Simulation summary

HSE06 on r2SCAN+rVV10 geometries gives Be-doped tetragonal (P42/nmc) Hf0.5Zr0.5O2 with Be on 3.12% of cation sites and compensating vacancies on 1.56% of O sites (εxx = εyy = -2% referred to the polar phase's (001) plane, this phase's own lowest-energy orientation, one SQS realization, Zr16Hf15BeO63) (remark: not checked against measurements) an energy of the highest filled state with respect to the polar Pca2_1 film's, with the anions as the alignment reference of -0.04 eV and an E_CBM − E_CBM(polar Pca21 film), aligned at the anions of 0.23 eV.
HSE06 on r2SCAN+rVV10 geometries predicts that polar orthorhombic (Pca21) HfO2 with La on 6.25% of the cation sites and compensating vacancies on 1.56% of the O sites (clamped to the polar phase's (111) plane at 0% biaxial strain, in its own lowest orientation, one quasi-random Hf30La2O63 cell) (remark: not checked against measurements) has an energy of the highest filled state with respect to the polar Pca2_1 film's, with the anions as the alignment reference of 0.00 eV and an E_CBM − E_CBM(polar Pca21 film), aligned at the anions of 0.00 eV.
HSE06 on r2SCAN+rVV10 geometries gives antipolar Pbca-HfO2 with 6.25% of the host cations replaced by calcium and 3.12% of the oxygen sites left vacant to compensate (εxx = εyy = -2% referred to the polar phase's (111) plane, this phase's own lowest-energy orientation, one SQS realization, Hf30Ca2O62) (remark: not checked against measurements) an energy of the highest filled state with respect to the polar Pca2_1 film's, with the anions as the alignment reference of -0.11 eV and an E_CBM − E_CBM(polar Pca21 film), aligned at the anions of 0.33 eV.
HSE06 on r2SCAN+rVV10 geometries gives ZrO2 with the antipolar Pbca structure (polar-phase (011) in-plane lattice, ε∥ = -3%, this phase in its lowest-energy epitaxial orientation) (remark: not checked against measurements) an energy of the highest filled state with respect to the polar Pca2_1 film's, with the anions as the alignment reference of -0.11 eV and an E_CBM − E_CBM(polar Pca21 film), aligned at the anions of -0.18 eV.
HSE06 on r2SCAN+rVV10 geometries predicts that monoclinic (P21/c) Hf0.5Zr0.5O2 with N on 3.12% of the anion sites and compensating vacancies on 1.56% of the O sites (clamped to the polar phase's (111) plane at 0% biaxial strain, in its own lowest orientation, one quasi-random Hf16Zr16O61N2 cell) (remark: not checked against measurements; the monoclinic phase is strongly distorted) has an energy of the highest filled state with respect to the polar Pca2_1 film's, with the anions as the alignment reference of 0.05 eV and an E_CBM − E_CBM(polar Pca21 film), aligned at the anions of 0.20 eV.
HSE06 on r2SCAN+rVV10 geometries predicts that Gd-doped tetragonal (P42/nmc) HfO2 with Gd on 6.25% of cation sites and compensating vacancies on 1.56% of O sites (εxx = εyy = -1% referred to the polar phase's (001) plane, this phase's own lowest-energy orientation, one SQS realization, Hf30Gd2O63) (remark: not checked against measurements; the tetragonal cell is distorted, and is tetragonal only on average; 4f levels left out) has an energy of the highest filled state with respect to the polar Pca2_1 film's, with the anions as the alignment reference of -0.07 eV and an E_CBM − E_CBM(polar Pca21 film), aligned at the anions of 1.18 eV.
HSE06 on r2SCAN+rVV10 geometries gives barium-doped Hf0.5Zr0.5O2, monoclinic P21/c polymorph, 3.12% cation-site substitution, 1.56% of O sites vacant as compensation (εxx = εyy = +2% referred to the polar phase's (111) plane, this phase's own lowest-energy orientation, one SQS realization, Zr16Hf15BaO63) (remark: not checked against measurements) an energy of the highest filled state with respect to the polar Pca2_1 film's, with the anions as the alignment reference of -0.02 eV and an E_CBM − E_CBM(polar Pca21 film), aligned at the anions of -0.01 eV.
HSE06 on r2SCAN+rVV10 geometries gives lanthanum and tantalum co-doped Hf0.5Zr0.5O2, monoclinic P21/c polymorph, 6.25% and 6.25% of cation sites respectively (εxx = εyy = -2% referred to the polar phase's (001) plane, this phase's own lowest-energy orientation, one SQS realization, Hf14Zr14La2Ta2O64) (remark: not checked against measurements) an energy of the highest filled state with respect to the polar Pca2_1 film's, with the anions as the alignment reference of -0.08 eV and an E_CBM − E_CBM(polar Pca21 film), aligned at the anions of -0.18 eV.
HSE06 on r2SCAN+rVV10 geometries gives Pca2₁ HfO2 with 6.25% Sc on cation sites, compensated by vacancies on 1.56% of O sites (εxx = εyy = +1% referred to the polar phase's (111) plane, this phase's own lowest-energy orientation, one SQS realization, Hf30Sc2O63) (remark: not checked against measurements) an energy of the highest filled state with respect to the polar Pca2_1 film's, with the anions as the alignment reference of 0.00 eV and an E_CBM − E_CBM(polar Pca21 film), aligned at the anions of 0.00 eV.
HSE06 on r2SCAN+rVV10 geometries predicts that Pca2₁ Hf0.5Zr0.5O2 with 6.25% Lu on cation sites, compensated by vacancies on 1.56% of O sites (εxx = εyy = -2% referred to the polar phase's (111) plane, this phase's own lowest-energy orientation, one SQS realization, Hf15Zr15Lu2O63) (remark: not checked against measurements) has an energy of the highest filled state with respect to the polar Pca2_1 film's, with the anions as the alignment reference of 0.00 eV and an E_CBM − E_CBM(polar Pca21 film), aligned at the anions of 0.00 eV.
HSE06 on r2SCAN+rVV10 geometries predicts that tetragonal (P42/nmc) HfO2 with La on 12.5% of the cation sites and compensating vacancies on 3.12% of the O sites (clamped to the polar phase's (111) plane at 0% biaxial strain, in its own lowest orientation, one quasi-random Hf28La4O62 cell) (remark: not checked against measurements; the tetragonal cell is distorted, and is tetragonal only on average; nearer to cubic than to tetragonal) has an energy of the highest filled state with respect to the polar Pca2_1 film's, with the anions as the alignment reference of -0.05 eV and an E_CBM − E_CBM(polar Pca21 film), aligned at the anions of 0.01 eV.
HSE06 on r2SCAN+rVV10 geometries predicts that Ti-doped tetragonal HfO2 (P42/nmc) with 12.5% of the cation sites substituted (εxx = εyy = -2% referred to the polar phase's (001) plane, this phase's own lowest-energy orientation, one SQS realization, Hf28Ti4O64) (remark: not checked against measurements; the tetragonal cell is distorted, and is tetragonal only on average) has an energy of the highest filled state with respect to the polar Pca2_1 film's, with the anions as the alignment reference of -0.19 eV and an E_CBM − E_CBM(polar Pca21 film), aligned at the anions of 0.19 eV.
HSE06 on r2SCAN+rVV10 geometries gives the P42/nmc tetragonal modification of Hf0.5Zr0.5O2 (εxx = εyy = -1% referred to the polar phase's (101) plane, this phase's own lowest-energy orientation, one SQS realization, Hf16Zr16O64) (remark: not checked against measurements) an energy of the highest filled state with respect to the polar Pca2_1 film's, with the anions as the alignment reference of -0.14 eV and an E_CBM − E_CBM(polar Pca21 film), aligned at the anions of 0.09 eV.
HSE06 on r2SCAN+rVV10 geometries predicts that tetragonal (P42/nmc) HfO2 with Y on 6.25% of the cation sites and compensating vacancies on 1.56% of the O sites (clamped to the polar phase's (001) plane at 0% biaxial strain, in its own lowest orientation, one quasi-random Hf30Y2O63 cell) (remark: not checked against measurements; the tetragonal cell is distorted, and is tetragonal only on average) has an energy of the highest filled state with respect to the polar Pca2_1 film's, with the anions as the alignment reference of -0.03 eV and an E_CBM − E_CBM(polar Pca21 film), aligned at the anions of 1.11 eV.
HSE06 on r2SCAN+rVV10 geometries gives monoclinic (P21/c) HfO2 (clamped to the polar phase's (101) plane at +3% biaxial strain, in its own lowest orientation) (remark: not checked against measurements) an energy of the highest filled state with respect to the polar Pca2_1 film's, with the anions as the alignment reference of -0.23 eV and an E_CBM − E_CBM(polar Pca21 film), aligned at the anions of -0.15 eV.
HSE06 on r2SCAN+rVV10 geometries predicts that erbium-doped Hf0.5Zr0.5O2, monoclinic P21/c polymorph, 6.25% cation-site substitution, 1.56% of O sites vacant as compensation (εxx = εyy = 0% referred to the polar phase's (111) plane, this phase's own lowest-energy orientation, one SQS realization, Hf15Zr15Er2O63) (remark: not checked against measurements; the monoclinic phase is strongly distorted; 4f levels left out) has an energy of the highest filled state with respect to the polar Pca2_1 film's, with the anions as the alignment reference of -0.08 eV and an E_CBM − E_CBM(polar Pca21 film), aligned at the anions of 0.43 eV.